Computed values

- Cs2RbInP2 [Ibam, #72], magnesium incorporated on the indium sublattice (Mg_{In}), at the defect's most favorable μ limit: r2SCAN+rVV10 with HSE06 band edges (remark: further charges may be stable) formation energy with Fermi level at valence band top (charge +1) 1.27 eV, formation energy with Fermi level at valence band top (charge 0) 1.00 eV, formation energy with Fermi level at valence band top (charge -1) 1.50 eV
- GaAl4Sb5 [Imm2], (110) surface, ending in half a plane of Ga over Sb, from the bulk band edges: HSE06 hybrid DFT electron affinity 3.4 eV
- Cs2RbGe2Br7 [C2/m], interstitial Br: r2SCAN+rVV10 with HSE06 band edges (remark: further charges may be stable) zero phonon line (electron capture at charge 0) 1.56 eV, relaxation energy (electron capture at charge 0) 1.39 eV, mean phonon energy (electron capture at charge 0) 17 meV, lower bound on the Huang Rhys factor (electron capture at charge 0) 82.0, classical barrier to nonradiative capture (electron capture at charge 0) 0.01 eV
- lithium metagermanate [Cmc21, #36], nitrogen incorporated on the oxygen sublattice (N_{O}), 4a (0, 0.37, 0.86): r2SCAN with HSE06 band edges (remark: further charges may be stable) transition level above valence band (0/-1) 2.44 eV, transition level below conduction band (0/-1) 3.23 eV
- SrLa2O4 [Fd-3m, #227], magnesium incorporated on the lanthanum sublattice (Mg_{La}), at the defect's most favorable μ limit: r2SCAN with HSE06 band edges (remark: further charges may be stable) formation energy with Fermi level at valence band top (charge +1) 1.82 eV, formation energy with Fermi level at valence band top (charge 0) 2.50 eV, formation energy with Fermi level at valence band top (charge -1) 3.65 eV
- Zn2SnSiN4 [Pmn21], C on N's site, site 4b at 0.22 0.82 0.89, in equilibrium with the phases into which the crystal would decompose: r2SCAN with HSE06 band edges formation energy with Fermi level in mid gap 3.48 eV
- La3Ga4Al2 [C2/m, #12], (001) slab, Ga termination above La: r2SCAN meta-GGA tensile surface stress averaged over directions 0.5 N/m
- baddeleyite-type hafnium(IV) oxide, tungsten–silicon complex (W_{Hf}–Si_{Hf}): r2SCAN meta-GGA (remark: some electrons of Si_Hf–W_Hf(-3) may be the host's own; some electrons of Si_Hf(-2) may be the host's own) binding energy (positive if they attract) (Si_Hf(-2) + W_Hf(-1) → Si_Hf–W_Hf(-3)) -0.35 eV
- Mg2CdS3 [Fdd2, #43], missing cadmium atom (V_{Cd}): r2SCAN with HSE06 band edges (remark: further charges may be stable) transition level above valence band (+4/+3) 0.04 eV, transition level below conduction band (+4/+3) 3.53 eV, transition level above valence band (+3/+2) 0.19 eV, transition level below conduction band (+3/+2) 3.38 eV, transition level above valence band (-1/-2) 2.10 eV, transition level below conduction band (-1/-2) 1.47 eV
- iron arsenide sulfide [P21/c, #14], hydrogen interstitial (H_{i}): r2SCAN with HSE06 band edges unpaired electrons (charge +1) 0.00, unpaired electrons (charge 0) 1
- LaSc0.25Rh0.75O3 [Pnma], random alloy: HSE06 hybrid DFT gaps to the conduction edge at other points (near k = (0.38, 0, 0.35)) 2.49 eV, gaps to the conduction edge at other points (zone-boundary point k = (0.5, 0, 0.5)) 2.55 eV, gaps to the conduction edge at other points (near k = (0.05, 0.04, 0.25)) 2.74 eV
- LaAl12O19 [P63mc, #186], (0001) slab, Al termination above 4 O, 3 Al and O: r2SCAN meta-GGA work function 4.9 eV
- rock salt manganese mononitride, dilute Mo impurity: r2SCAN meta-GGA (remark: it replaces Mn; with a chemical potential of -0.57 eV for the replaced atom) heat of solution from its element 0.48 eV
- Ca2ZnO3 [Cmc21, #36], fluorine incorporated on the oxygen sublattice (F_{O}), 4a (0, 0.37, 0.05): HSE06 hybrid DFT transition level above valence band (+1/-1) 3.81 eV, transition level below conduction band (+1/-1) 0.26 eV
- UCuGa [P63/mmc, #194], (11-20) slab, UCuGa termination above UCuGa: r2SCAN meta-GGA outer atoms move out from slab middle (U) -0.03 Å, outer atoms move out from slab middle (Ga) 0.09 Å, outer atoms move out from slab middle (Cu) -0.11 Å
- BaGaAlTe4 [P4/nbm], Ga vacancy, in the growth that favours it most: r2SCAN+rVV10 with HSE06 band edges (remark: further charges may be stable) formation energy with Fermi level at valence band top (charge +2) 1.07 eV, formation energy with Fermi level at valence band top (charge +1) 1.40 eV, formation energy with Fermi level at valence band top (charge -1) 2.88 eV, formation energy with Fermi level at valence band top (charge -2) 4.11 eV, formation energy with Fermi level at valence band top (charge -3) 5.80 eV
- Ca5Ir3O12 [P-62m, #189]: r2SCAN meta-GGA volume 12 Å³ per atom
- diantimony triselenide [C2/m, #12], paired Sb-on-Se and Se-on-Sb antisites, charge: 0: r2SCAN+rVV10 energy to exchange two nearby atoms 1.81 eV
- hexagonal lanthanum sesquioxide, yttrium–germanium complex (Y_{La}–Ge_{La}): HSE06 hybrid DFT (remark: the host may rearrange around Ge_La–Y_La(-3)) metastable transition level above valence band (-2/-3) 4.11 eV, metastable transition level below conduction band (-2/-3) 1.20 eV
- ScPd2Zn2 [C2/m, #12], (110) slab, half a layer of Sc termination above Zn: r2SCAN meta-GGA tensile surface stress averaged over directions 1.3 N/m
- Mg5Rh4Au [P4/mmm], (001) surface, ending in Au over Mg: r2SCAN meta-GGA work function 4.8 eV
- wurtzite gallium mononitride, manganese–boron complex (Mn_{Ga}–B_{Ga}): HSE06 hybrid DFT binding energy (positive if they attract) (B_Ga(0) + Mn_Ga(+2) → B_Ga–Mn_Ga(+2)) 0.41 eV, binding energy (positive if they attract) (B_Ga(0) + Mn_Ga(+1) → B_Ga–Mn_Ga(+1)) 0.22 eV, binding energy (positive if they attract) (B_Ga(0) + Mn_Ga(0) → B_Ga–Mn_Ga(0)) 0.21 eV, binding energy (positive if they attract) (B_Ga(0) + Mn_Ga(-1) → B_Ga–Mn_Ga(-1)) 0.16 eV
- CaPb3 [Pm-3m, #221], (100) slab, 2 Pb termination above CaPb: r2SCAN meta-GGA work function 4.0 eV
- Zr5Rh2In4 [Pbam, #55], neutral missing zirconium atom (V_{Zr}), Wyckoff 2a, (x, y, z) = (0, 0, 0), Zr-rich chemical potentials: r2SCAN meta-GGA defect formation energy 1.5 eV
- BaSc4Si5O17 [P21/m, #11], (010) slab, half a layer of O termination above ScO: r2SCAN meta-GGA outer atoms move out from slab middle (O) 0.04 Å
- α-La2W2O9: r2SCAN meta-GGA nearest neighbours (W–O) 1.78 Å, nearest neighbours (La–O) 2.46 Å
- rock salt stannous telluride, (111) slab, half a layer of Te termination above Sn: r2SCAN+rVV10 surface energy 0.5 J/m²
- SrCa2LaIr [P4/mmm, #123], (110) slab, 2 Ca termination above SrLaIr: r2SCAN meta-GGA work function 2.6 eV
- sphalerite (zinc monosulfide), hydrogen–chlorine complex (H_{i}–Cl_{S}): r2SCAN meta-GGA (remark: Cl_S–H_i(+2) is lower with its parts further apart) binding energy (positive if they attract) (Cl_S(+1) + H_i(+1) → Cl_S–H_i(+2)) -0.46 eV
- lead hydroxide iodide [Pnma, #62], sulfur incorporated on the oxygen sublattice (S_{O}): HSE06 hybrid DFT transition level above valence band (+2/0) 0.71 eV, transition level below conduction band (+2/0) 2.97 eV, transition level above valence band (0/-2) 3.14 eV, transition level below conduction band (0/-2) 0.54 eV
- AuAl [P21/m, #11], (100) slab, Al termination above Au: r2SCAN meta-GGA work function 4.3 eV
- KH3Se2O8 [P21/c, #14], hydrogen interstitial (H_{i}), in equilibrium with the host's decomposition products: r2SCAN with HSE06 band edges formation energy with Fermi level at valence band top (charge +1) -1.78 eV, formation energy with Fermi level at valence band top (charge 0) 0.69 eV, formation energy with Fermi level at valence band top (charge -1) 3.63 eV